DFT results

Compound	Symmetry	Method	Calculated band gap [eV]
tetragonal Li$_{6}$BeO$_{4}$	P4$_{2}$/nmc, #137	hybrid DFT (HSE06)	7.15
La2ZnO4	I4/mmm	an optimally tuned hybrid with spin-orbit coupling	2.55